Calculated properties

At the r2SCAN level, a vacancy of Ge next to a vacancy of Si in zinc-blende SiGe (F-43m) (an ordered alloy, in its lowest form at each charge) (remark: the spin is unsure; one charge would lose its carrier to a band; not checked against measurements) shows a triple acceptor level (3-/2-) above E<sub>v</sub> of 0.89 eV, a dε(-2/-3)/dP, referenced to the VBM of -35 meV/GPa and a d[E<sub>C</sub> − ε(-2/-3)]/dP of 18 meV/GPa.
According to r2SCAN+rVV10 with HSE06 band edges, the Zn<sub>Mo</sub> defect in 2H-molybdenum(IV) selenide (remark: a charge may not be stable) has a donor level (0/+) above E<sub>v</sub> of 0.13 eV, a donor level (0/+) below E<sub>c</sub> of 1.27 eV, an acceptor level (-/0) above E<sub>v</sub> of 0.17 eV and an acceptor level (-/0) below E<sub>c</sub> of 1.23 eV.
According to HSE06, interstitial molybdenum embedded within a suspended 2H-phase MoS<sub>2</sub> monolayer subjected to 2% equibiaxial tension (remark: such values missed their lab check) has a donor level (0/+) above E<sub>v</sub> of 0.34 eV, a donor level (0/+) below E<sub>c</sub> of 1.42 eV, an ε(+1/0) − E<sub>vac</sub> of -5.94 eV, an acceptor level (-/0) above E<sub>v</sub> of 2.00 eV, an acceptor level (-/0) below E<sub>c</sub> of -0.25 eV and an ε(0/-1) − E<sub>vac</sub> of -4.28 eV.
According to DD-r2SCAN, the Sb<sub>Ga</sub> defect in hexagonal gallium mononitride (net spin 1 μB at charge +1 and 0 μB at charge 0) has a donor level (0/+) above E<sub>v</sub> of 2.99 eV and a donor level (0/+) below E<sub>c</sub> of 0.70 eV.
At the HSE06 level, interstitial Cr in alpha-GeSe (Pnma) (remark: a lower state may be missing; less sure for a partly filled d or f shell; this method missed its lab check) shows a double donor level (+/2+) above E<sub>v</sub> of 0.59 eV, a double donor level (+/2+) below E<sub>c</sub> of 0.77 eV, a donor level (0/+) above E<sub>v</sub> of 1.15 eV and a donor level (0/+) below E<sub>c</sub> of 0.21 eV.
At the DD-r2SCAN level, the P<sub>O</sub> defect in alpha-aluminum(III) oxide (net spin 1 μB at charge +4 and 0 μB at charge +3) (remark: it has rearranged away from the named sites; an unsure charge correction) shows a transition level (3+/4+) above E<sub>v</sub> of 4.14 eV and a transition level (3+/4+) below E<sub>c</sub> of 6.01 eV.
According to HSE06, the Ru<sub>Zr</sub> defect in monoclinic zirconium(IV) oxide (net spin 0 μB at charge -2 and 1 μB at charge -3) (remark: one charge is never the lowest (negative U)) has a triple acceptor level (3-/2-) above E<sub>v</sub> of 4.93 eV and a triple acceptor level (3-/2-) below E<sub>c</sub> of 0.36 eV.
According to dielectric-dependent range-separated hybrid r2SCAN, Zr_W defect in a free-standing 2H-WSe<sub>2</sub> monolayer (remark: such values missed their lab check) has a double acceptor level (2-/-) above E<sub>v</sub> of 1.84 eV, a double acceptor level (2-/-) below E<sub>c</sub> of 0.74 eV and an ε(-1/-2) − E<sub>vac</sub> of -3.93 eV.
At the r2SCAN+rVV10 with HSE06 band edges level, the Ni<sub>i</sub> defect in tungstenite (tungsten(IV) sulfide) (P6<sub>3</sub>/mmc) (remark: a lower state may be missing; less sure for a partly filled d or f shell) shows a donor level (0/+) above E<sub>v</sub> of 0.12 eV and a donor level (0/+) below E<sub>c</sub> of 1.46 eV.
At the DD-r2SCAN level, the Va<sub>O</sub> defect in β-gallium sesquioxide (C2/m) (in its lowest form at each charge) (remark: its two charges lie on unlike sites or axes; not checked against measurements) shows a transition level (0/2+) above E<sub>v</sub> of 3.43 eV, a dε(+2/0)/dP, referenced to the VBM of -24 meV/GPa and a d[E<sub>C</sub> − ε(+2/0)]/dP of 69 meV/GPa.
According to G0W0 from r2SCAN + r2SCAN relaxation energies, the Ta<sub>i</sub> defect in β-trisilicon tetranitride (P6<sub>3</sub>/m) (remark: a lower state may be missing; spin-orbit coupling matters here, and is left out; less sure for a partly filled d or f shell; the host's gap may be too narrow; not converged with the cell's size; not checked against measurements) has an acceptor level (-/0) above E<sub>v</sub> of 5.53 eV.
At the r2SCAN with HSE06 band edges level, the C<sub>O</sub> defect in triclinic ordered Hf<sub>0.5</sub>Zr<sub>0.5</sub>O<sub>2</sub> (P-1) (an ordered alloy, on the 2i site with 1 Hf + 2 Zr + 1 O neighbours at a mean 2.20 Å) (remark: a charge may not be stable; the host's gap may be too narrow) shows a donor level (0/+) above E<sub>v</sub> of 2.97 eV, a donor level (0/+) below E<sub>c</sub> of 2.41 eV, an acceptor level (-/0) above E<sub>v</sub> of 3.06 eV and an acceptor level (-/0) below E<sub>c</sub> of 2.32 eV.
According to DD-RSH-CAM, the Ca<sub>Dy</sub> defect in cubic dysprosium sesquioxide (Ia-3) (on the 8a site with 6 O neighbours at a mean 2.28 Å) (remark: a lower state may be missing; a charge may not be stable; the carriers may be the host's own; the host's gap may be too wide; this method missed its lab check; 4f levels left out) has a double donor level (+/2+) above E<sub>v</sub> of 1.28 eV, a double donor level (+/2+) below E<sub>c</sub> of 5.46 eV, a donor level (0/+) above E<sub>v</sub> of 1.32 eV and a donor level (0/+) below E<sub>c</sub> of 5.42 eV.
According to PBEsol on r2SCAN geometries, an Co atom dissolved interstitially in amorphous HfO<sub>2</sub> (mean over cells' lowest sites) (remark: not checked against measurements; a learned potential made the glass; an electronic state is unsure) has a donor level (0/+) above E<sub>v</sub> of 2.44 eV and an acceptor level (-/0) above E<sub>v</sub> of 2.58 eV.
At the HSE06 level, the W<sub>i</sub> defect in CuAu-I Ga<sub>0.5</sub>Al<sub>0.5</sub>As (an ordered alloy) (remark: a lower state may be missing; spin-orbit coupling matters here, and is left out; less sure for a partly filled d or f shell; a charge may not be stable; this method missed its lab check) shows a triple donor level (2+/3+) above E<sub>v</sub> of 0.02 eV and a triple donor level (2+/3+) below E<sub>c</sub> of 1.82 eV.
Experiment gives ZnSe (F-43m) a defect level above the valence band of 1.75 eV (for Ti, donor (0/+), substitutional on cation site). According to r2SCAN with HSE06 band edges, the Ti<sub>Zn</sub> defect in zincblende zinc monoselenide (F-43m) (remark: less sure for a partly filled d or f shell; the host's gap may be too narrow; this method missed its lab check) has a double donor level (+/2+) above E<sub>v</sub> of 0.66 eV, a double donor level (+/2+) below E<sub>c</sub> of 1.76 eV, a donor level (0/+) above E<sub>v</sub> of 1.48 eV and a donor level (0/+) below E<sub>c</sub> of 0.94 eV.
According to G0W0 from r2SCAN + r2SCAN relaxation energies, the Ni<sub>i</sub> defect in zincblende carborundum (remark: a lower state may be missing; less sure for a partly filled d or f shell; not converged with the cell's size; not checked against measurements) has a donor level (0/+) above E<sub>v</sub> of 0.65 eV.
At the DD-RSH-CAM level, the Ti<sub>i</sub> defect in monoclinic tetraboron carbide (Cm) (remark: a lower state may be missing; less sure for a partly filled d or f shell; this method missed its lab check) shows a triple donor level (2+/3+) above E<sub>v</sub> of 0.66 eV, a triple donor level (2+/3+) below E<sub>c</sub> of 3.36 eV, a double donor level (+/2+) above E<sub>v</sub> of 1.38 eV, a double donor level (+/2+) below E<sub>c</sub> of 2.64 eV, a donor level (0/+) above E<sub>v</sub> of 2.05 eV and a donor level (0/+) below E<sub>c</sub> of 1.96 eV.
At the HSE06 level, Ag on Pd's site beside a vacancy of Se in free-standing monolayer PdSe2 (pentagonal) (remark: a charge is only barely stable; such values missed their lab check) shows a donor level (0/+) above E<sub>v</sub> of 0.03 eV, a donor level (0/+) below E<sub>c</sub> of 2.18 eV and an ε(+1/0) − E<sub>vac</sub> of -5.94 eV.
At the HSE06 level, the B<sub>i</sub> defect in trigonal yttrium oxide fluoride (remark: a lower state may be missing; the host's gap may be too narrow; this method missed its lab check) shows a transition level (+/3+) above E<sub>v</sub> of 4.45 eV, a transition level (+/3+) below E<sub>c</sub> of 2.18 eV, a donor level (0/+) above E<sub>v</sub> of 4.70 eV, a donor level (0/+) below E<sub>c</sub> of 1.93 eV, a triple acceptor level (3-/2-) above E<sub>v</sub> of 5.77 eV and a triple acceptor level (3-/2-) below E<sub>c</sub> of 0.86 eV.
At the HSE06 level, a missing Sn atom in free-standing puckered monolayer SnSe (remark: an unsure charge correction; such values missed their lab check) shows a transition level (0/2+) above E<sub>v</sub> of -0.18 eV, a transition level (0/2+) below E<sub>c</sub> of 1.78 eV and an ε(+2/0) − E<sub>vac</sub> of -4.95 eV.
At the DD-RSH-CAM level, K on Hf's site in monoclinic HfO2 (P21/c) shows a donor level (0/+) above E<sub>v</sub> of 1.18 eV, a donor level (0/+) below E<sub>c</sub> of 5.61 eV, an acceptor level (-/0) above E<sub>v</sub> of 2.06 eV, an acceptor level (-/0) below E<sub>c</sub> of 4.72 eV, a transition level (3-/-) above E<sub>v</sub> of 2.38 eV and a transition level (3-/-) below E<sub>c</sub> of 4.40 eV.
At the r2SCAN with HSE06 band edges level, the Ni<sub>Ti</sub> defect in tetragonal barium metatitanate (P4mm) (remark: the perfect host is probably unstable at 0 K; less sure for a partly filled d or f shell; the host's gap is unsure; this method missed its lab check) shows a transition level (2-/0) above E<sub>v</sub> of 0.98 eV and a transition level (2-/0) below E<sub>c</sub> of 2.33 eV.
Measurements on InP (F-43m) find a defect level below the conduction band of 0.6 eV (for Ti, deep donor, approximate). According to r2SCAN, the Ti<sub>In</sub> defect in cubic indium monophosphide (F-43m) (in its lowest form at each charge) has a donor level (0/+) above E<sub>v</sub> of 0.66 eV, a dε(+1/0)/dP, referenced to the VBM of 0 meV/GPa and a d[E<sub>C</sub> − ε(+1/0)]/dP of 85 meV/GPa.
According to HISS, Hf<sub>Si</sub>-H<sub>i</sub> in quartz (silicon(IV) oxide) (P3<sub>2</sub>21) (net spin 0 μB at charge +1 and 1 μB at charge 0) (remark: one charge is never the lowest (negative U); this method missed its lab check) has a donor level (0/+) above E<sub>v</sub> of 6.49 eV and a donor level (0/+) below E<sub>c</sub> of 2.49 eV.
According to r2SCAN with HSE06 band edges, the Sn<sub>Al</sub> defect in monoclinic Al<sub>7</sub>BN<sub>8</sub> (Cm) (an ordered alloy, on the 4b site with 4 N neighbours at a mean 1.90 Å) (remark: a charge may not be stable; the host's gap may be too narrow; this method missed its lab check) has a donor level (0/+) above E<sub>v</sub> of 3.87 eV, a donor level (0/+) below E<sub>c</sub> of 1.22 eV, an acceptor level (-/0) above E<sub>v</sub> of 4.04 eV and an acceptor level (-/0) below E<sub>c</sub> of 1.05 eV.
At the HSE06 level, the Na<sub>Ti</sub> defect in cubic strontium titanium trioxide (remark: the host's gap is unsure) shows a transition level (3-/0) above E<sub>v</sub> of 0.65 eV and a transition level (3-/0) below E<sub>c</sub> of 2.68 eV.
At the DD-r2SCAN level, Hg on C's site in C (Fd-3m) (in its lowest form at each charge) (remark: the spin is unsure) shows an acceptor level (-/0) above E<sub>v</sub> of 2.95 eV, a dε(0/-1)/dP, referenced to the VBM of 3 meV/GPa and a d[E<sub>C</sub> − ε(0/-1)]/dP of 2 meV/GPa.
According to HSE06, Sc on B's site in h-BN (P63/mmc) (remark: less sure for a partly filled d or f shell; the host's gap may be too narrow) has a donor level (0/+) above E<sub>v</sub> of 0.36 eV, a donor level (0/+) below E<sub>c</sub> of 5.15 eV, an acceptor level (-/0) above E<sub>v</sub> of 5.01 eV and an acceptor level (-/0) below E<sub>c</sub> of 0.50 eV.
At the HSE06 level, a substitutional nitrogen impurity (N_O) in low-density (5.53 g cm⁻³) amorphous InGaZnO<sub>4</sub> (at an O site originally bonded to Ga at 1.86 Å, Zn at 1.96 Å, In at 2.11 Å) (remark: a learned potential made the glass; not checked against measurements, and a related check on crystals missed; one site in one model) shows a transition level (-/+) above E<sub>v</sub> of 1.80 eV.
At the PBEsol on r2SCAN geometries level, an Ni atom dissolved interstitially in amorphous Si<sub>3</sub>N<sub>4</sub> (mean over cells' lowest sites) (remark: not checked against measurements; a learned potential made the glass; the guest binds to a flaw of the glass in some cells; charge or spin leaves the guest in some cells; this method may prefer other sites) shows an acceptor level (-/0) above E<sub>v</sub> of 1.96 eV.
At the DD-r2SCAN level, the O<sub>i</sub> defect in cubic diindium trioxide (net spin 1 μB at charge -1 and 0 μB at charge -2) (remark: one charge is never the lowest (negative U)) shows a double acceptor level (2-/-) above E<sub>v</sub> of 2.56 eV and a double acceptor level (2-/-) below E<sub>c</sub> of 0.96 eV.